With r2SCAN, we obtain for the (110) facet of CuRh8 (No. 139) (11.3 Å thick layer) a surface energy of 2.52 J/m².
Calculations on the (10-10) surface of Ta2IrAl3 (P63/mmc) (13.3 Å film) with PET-OMat-S (machine-learned potential) yield a surface energy of 1.79 J/m².
With PBEsol, we obtain for the (110) facet of CaLi2Br4 (No. 12) (12.1 Å thick layer) a surface energy of 0.23 J/m².
With N12, we obtain for the (110) facet of SnAgMg (No. 139) (4.5 Å thick layer) (remark: doubtful: it includes the strain energy of another functional's geometry) a surface energy of 0.67 J/m².
With PBEsol, we obtain for the (11-20) facet of BiInSe2 (No. 160) (4.2 Å thick layer) a surface energy of 0.28 J/m².
With r2SCAN, we obtain for the (10-10) facet of MnNbAs (No. 189) (5.6 Å thick layer) (remark: not the ground state) a surface energy of 1.51 J/m².
With r2SCAN, we obtain for the (110) surface of AlNbO4 (C2/c) (8.6 Å film) a surface energy of 1.61 J/m².
Calculations on the (001) facet of Sn4Cu2Ni (No. 12) (15.4 Å thick layer) with HSE12 (remark: doubtful: it includes the strain energy of another functional's geometry) yield a surface energy of 0.74 J/m².